compound  case  theory  remark  log10 of the forward rate constant in s⁻¹ (200 °C)  log10 of the forward rate constant in s⁻¹ (300 °C)  log10 of the forward rate constant in s⁻¹ (400 °C)
elementary step CH3CH2OH* → CH3CHOH* + H* on F-covered Ru(0001) with 11.8 preadsorbed F atoms per nm²  lateral cell area: 1.02 nm²  harmonic transition-state theory on optB88-vdW//rev-vdW-DF2  the same calculation in rev-vdW-DF2 missed its lab check on clean surfaces' barriers  -6.8  -3.5  -1.1